According to RPBE, IrSi (Pnma) (MnP-type phase, lattice parameters b < a < c, shear deformation in the (100)[010] system with relaxation of the other stresses) (remark: not checked against measurements) has a shear strain (engineering) at peak stress of 17.5 %.
According to DFT (PBEsol), Pd2Si (P-62m) (Fe2P prototype, fully relaxed shear in the (0001)[-12-10] slip system) (remark: not checked against measurements) has a shear strain (engineering) at peak stress of 15.2 %.
At the r2SCAN meta-GGA level, ZrSi2 (Cmcm) (C49 structure, axes c < a < b, in shear on (010) along [100], other stresses relaxed) (remark: not checked against measurements) shows a shear strain (engineering) at peak stress of 19.2 %.
According to r2SCAN meta-GGA, Si (P63/mmc) (hexagonal-diamond structure, in shear on (0001) along [2-1-10], other stresses relaxed) (remark: not checked against measurements) has a shear strain (engineering) at peak stress of 24.5 %.
According to RPBE, CoSi (P213) (B20 structure, shear on the (001) plane in the [100] direction, all other stress components relaxed to zero) (remark: not checked against measurements) has a shear strain (engineering) at peak stress of 18.5 %.